Simulation summary

Within DFT-r2SCAN, Cu$_3$PtSr$_2$ (R$\bar{3}$m) is found to have a resistivity from phonons at 300 K (in the basal plane) of 68.18 μΩ cm, a resistivity from phonons at 300 K (along c) of 34.95 μΩ cm, an electron-phonon coupling constant λ of 0.431 and an electrons' mean free path at 300 K of 5.053 nm. HfCd (P4/nmm) was studied in DFT-PBEsol, where its resistivity from phonons at 300 K (in the basal plane) equals 19.09 μΩ cm, its resistivity from phonons at 300 K (along c) equals 25.38 μΩ cm, its electron-phonon coupling constant λ equals 0.467 and its electrons' mean free path at 300 K equals 9.258 nm. NiCoScB$_2$ (I$\bar{4}$m2) was studied in DFT-r2SCAN, where its resistivity from phonons at 300 K (in the basal plane) equals 12.79 μΩ cm, its resistivity from phonons at 300 K (along c) equals 6.609 μΩ cm, its electron-phonon coupling constant λ equals 0.276 and its electrons' mean free path at 300 K equals 11.19 nm. Within DFT-PBEsol, SrMgCu2Ga2 (P-3m1) (on the lattice of SrMgAu2Ga2) is found to have a resistivity from phonons at 300 K (in the basal plane) of 12.18 μΩ cm, a resistivity from phonons at 300 K (along c) of 97.14 μΩ cm, an electron-phonon coupling constant λ of 0.394 and an electrons' mean free path at 300 K of 8.886 nm. Within DFT-r2SCAN, V4CN (P-3m1) is found to have a resistivity from phonons at 300 K (in the basal plane) of 22.64 μΩ cm, a resistivity from phonons at 300 K (along c) of 17.58 μΩ cm, an electron-phonon coupling constant λ of 0.360 and an electrons' mean free path at 300 K of 5.827 nm. Within DFT-r2SCAN, Pd$_4$TiW (P4/mmm) is found to have a resistivity from phonons at 300 K (in the basal plane) of 17.90 μΩ cm, a resistivity from phonons at 300 K (along c) of 49.62 μΩ cm, an electron-phonon coupling constant λ of 0.578 and an electrons' mean free path at 300 K of 5.652 nm. Within DFT-r2SCAN, Ni$_2$ZrGe (P6$_3$/mmc) is found to have a resistivity from phonons at 300 K (in the basal plane) of 25.83 μΩ cm, a resistivity from phonons at 300 K (along c) of 107.1 μΩ cm, an electron-phonon coupling constant λ of 0.444 and an electrons' mean free path at 300 K of 5.624 nm. Pd5SnSi (P4/mmm) was studied in DFT-r2SCAN, where its resistivity from phonons at 300 K (in the basal plane) equals 13.74 μΩ cm, its resistivity from phonons at 300 K (along c) equals 11.20 μΩ cm, its electron-phonon coupling constant λ equals 0.133 and its electrons' mean free path at 300 K equals 23.97 nm. Within DFT-r2SCAN, HfNi2Si2 (I4/mmm) (-2% uniaxial strain along [001]) is found to have a resistivity from phonons at 300 K (in the basal plane) of 15.48 μΩ cm, a resistivity from phonons at 300 K (along c) of 8.671 μΩ cm, an electron-phonon coupling constant λ of 0.322 and an electrons' mean free path at 300 K of 8.520 nm. Within DFT-r2SCAN, Al$_2$HfSi (I$\bar{4}$m2) is found to have a resistivity from phonons at 300 K (in the basal plane) of 18.92 μΩ cm, a resistivity from phonons at 300 K (along c) of 28.77 μΩ cm, an electron-phonon coupling constant λ of 0.237 and an electrons' mean free path at 300 K of 12.82 nm. CuPt$_3$ (P4/mmm) was studied in DFT-PBEsol, where its resistivity from phonons at 300 K (in the basal plane) equals 10.17 μΩ cm, its resistivity from phonons at 300 K (along c) equals 12.19 μΩ cm, its electron-phonon coupling constant λ equals 0.417 and its electrons' mean free path at 300 K equals 6.178 nm. Within DFT-r2SCAN, CoGe$_2$Al$_6$ (P$\bar{6}$2m) is found to have a resistivity from phonons at 300 K (in the basal plane) of 24.15 μΩ cm, a resistivity from phonons at 300 K (along c) of 8.115 μΩ cm, an electron-phonon coupling constant λ of 0.330 and an electrons' mean free path at 300 K of 14.06 nm. Within DFT-r2SCAN, Cu$_6$AgIr (P4/mmm) is found to have a resistivity from phonons at 300 K (in the basal plane) of 7.410 μΩ cm, a resistivity from phonons at 300 K (along c) of 7.091 μΩ cm, an electron-phonon coupling constant λ of 0.165 and an electrons' mean free path at 300 K of 16.81 nm. AuRhHf$_4$ (P4/mmm) was studied in DFT-r2SCAN, where its resistivity from phonons at 300 K (in the basal plane) equals 19.24 μΩ cm, its resistivity from phonons at 300 K (along c) equals 53.76 μΩ cm, its electron-phonon coupling constant λ equals 0.307 and its electrons' mean free path at 300 K equals 7.168 nm. Al$_9$CuAg$_2$ (P$\bar{3}$m1) was studied in DFT-r2SCAN, where its resistivity from phonons at 300 K (in the basal plane) equals 7.479 μΩ cm, its resistivity from phonons at 300 K (along c) equals 7.850 μΩ cm, its electron-phonon coupling constant λ equals 0.569 and its electrons' mean free path at 300 K equals 9.671 nm. Within DFT-r2SCAN, YScAg2 (P4/mmm) is found to have a resistivity from phonons at 300 K (in the basal plane) of 20.45 μΩ cm, a resistivity from phonons at 300 K (along c) of 26.20 μΩ cm, an electron-phonon coupling constant λ of 0.366 and an electrons' mean free path at 300 K of 5.815 nm. CuO (P4$_2$/mmc) (uniaxial ε_[001] = +2.4%, ε$_⊥$ = 0) was studied in DFT-PBEsol, where its resistivity from phonons at 300 K (in the basal plane) equals 42.84 μΩ cm, its resistivity from phonons at 300 K (along c) equals 20.94 μΩ cm, its electron-phonon coupling constant λ equals 0.385 and its electrons' mean free path at 300 K equals 4.007 nm. AlCuIr$_2$ (P4/mmm) was studied in DFT-r2SCAN, where its resistivity from phonons at 300 K (in the basal plane) equals 17.98 μΩ cm, its resistivity from phonons at 300 K (along c) equals 17.31 μΩ cm, its electron-phonon coupling constant λ equals 0.353 and its electrons' mean free path at 300 K equals 5.137 nm. Within DFT-r2SCAN, ZnLiBa$_4$ (P4/mmm) is found to have a resistivity from phonons at 300 K (in the basal plane) of 82.26 μΩ cm, a resistivity from phonons at 300 K (along c) of 110.2 μΩ cm, an electron-phonon coupling constant λ of 0.506 and an electrons' mean free path at 300 K of 3.792 nm. Within DFT-r2SCAN, TiN ((001)-plane biaxial strain: +1.5%, cell clamped out of plane) is found to have a resistivity from phonons at 300 K (in the basal plane) of 21.50 μΩ cm, a resistivity from phonons at 300 K (along c) of 17.55 μΩ cm, an electron-phonon coupling constant λ of 0.848 and an electrons' mean free path at 300 K of 3.196 nm. When unstrained TiN (Fm-3m) is measured, the resistivity is 25 μΩ cm (bulk). When unstrained TiN (fcc, Fm-3m) is measured, the resistivity is 21.7 μΩ cm (293 K). Within DFT-r2SCAN, CaAg5Ga (I-4m2) is found to have a resistivity from phonons at 300 K (in the basal plane) of 21.03 μΩ cm, a resistivity from phonons at 300 K (along c) of 22.88 μΩ cm, an electron-phonon coupling constant λ of 0.532 and an electrons' mean free path at 300 K of 7.211 nm. Ti3N (R-3c) was studied in DFT-r2SCAN, where its resistivity from phonons at 300 K (in the basal plane) equals 112.9 μΩ cm, its resistivity from phonons at 300 K (along c) equals 56.77 μΩ cm, its electron-phonon coupling constant λ equals 0.586 and its electrons' mean free path at 300 K equals 1.895 nm. Within DFT-r2SCAN, BaPd2P2 (I4/mmm) is found to have a resistivity from phonons at 300 K (in the basal plane) of 55.67 μΩ cm, a resistivity from phonons at 300 K (along c) of 180.3 μΩ cm, an electron-phonon coupling constant λ of 1.365 and an electrons' mean free path at 300 K of 2.028 nm. bcc K (under biaxial strain of +2% in the (001) plane) was studied in DFT-PBEsol, where its resistivity from phonons at 300 K (in the basal plane) equals 6.387 μΩ cm, its resistivity from phonons at 300 K (along c) equals 6.674 μΩ cm, its electron-phonon coupling constant λ equals 0.140 and its electrons' mean free path at 300 K equals 34.23 nm. Experiment gives unstrained K (Im-3m) a resistivity of 7.39 μΩ cm (polycrystal, 298 K), a resistivity of 7.14 μΩ cm (300 K, electrical conductivity) and an electron–phonon coupling constant of 0.11 (point-contact (transport-like) lambda, free-electron model, point-contact spectroscopy). Within DFT-PBEsol, ScSe (P-6m2) is found to have a resistivity from phonons at 300 K (in the basal plane) of 45.97 μΩ cm, a resistivity from phonons at 300 K (along c) of 64.47 μΩ cm, an electron-phonon coupling constant λ of 0.557 and an electrons' mean free path at 300 K of 2.338 nm. PtRhZr (P6$_3$/mmc) was studied in DFT-r2SCAN, where its resistivity from phonons at 300 K (in the basal plane) equals 40.80 μΩ cm, its resistivity from phonons at 300 K (along c) equals 36.02 μΩ cm, its electron-phonon coupling constant λ equals 0.517 and its electrons' mean free path at 300 K equals 4.686 nm. Within DFT-r2SCAN, Zr2GaC (R-3m) is found to have a resistivity from phonons at 300 K (in the basal plane) of 17.60 μΩ cm, a resistivity from phonons at 300 K (along c) of 54.60 μΩ cm, an electron-phonon coupling constant λ of 0.363 and an electrons' mean free path at 300 K of 7.989 nm. Within DFT-PBEsol, BaAl2Si2 (P-3m1) (remark: doubtful) is found to have a resistivity from phonons at 300 K (in the basal plane) of 47.66 μΩ cm, a resistivity from phonons at 300 K (along c) of 139.2 μΩ cm, an electron-phonon coupling constant λ of 0.258 and an electrons' mean free path at 300 K of 9.119 nm. Cu$_4$PdSr (P$\bar{6}$m2) was studied in DFT-r2SCAN, where its resistivity from phonons at 300 K (in the basal plane) equals 8.508 μΩ cm, its resistivity from phonons at 300 K (along c) equals 8.444 μΩ cm, its electron-phonon coupling constant λ equals 0.181 and its electrons' mean free path at 300 K equals 20.87 nm. CaNb2Ru3 (P4/mmm) was studied in DFT-r2SCAN, where its resistivity from phonons at 300 K (in the basal plane) equals 35.66 μΩ cm, its resistivity from phonons at 300 K (along c) equals 23.87 μΩ cm, its electron-phonon coupling constant λ equals 0.219 and its electrons' mean free path at 300 K equals 18.07 nm. PtCu2In (P4/mmm) was studied in DFT-r2SCAN, where its resistivity from phonons at 300 K (in the basal plane) equals 7.731 μΩ cm, its resistivity from phonons at 300 K (along c) equals 13.27 μΩ cm, its electron-phonon coupling constant λ equals 0.354 and its electrons' mean free path at 300 K equals 11.54 nm. Ru$_4$MoY$_3$ (P4/mmm) was studied in DFT-r2SCAN, where its resistivity from phonons at 300 K (in the basal plane) equals 17.33 μΩ cm, its resistivity from phonons at 300 K (along c) equals 98.09 μΩ cm, its electron-phonon coupling constant λ equals 0.536 and its electrons' mean free path at 300 K equals 10.77 nm.